According to LAK on r²SCAN geometries, β-Ga2O3 (C2/m) with Sb on 4.17% of the Ga sites (1.6×10²¹ cm⁻³) (periodic array of neutral dopants, site beside 6 O, at the undoped r2SCAN lattice, site symmetry m, no spin-orbit coupling) (remark: not checked against measurements; another form is close in energy, and other methods may prefer it) has a calculated mean energy of the Sb s level in the gap (above the valence band edge) of 2.50 eV, a calculated bottom of the Sb s level in the gap (above the valence band edge) of 2.25 eV, a calculated top of the Sb s level in the gap (above the valence band edge) of 2.59 eV, a filling of the Sb s level in the gap of 100 % and a share on Sb of the Sb s level in the gap of 36 %.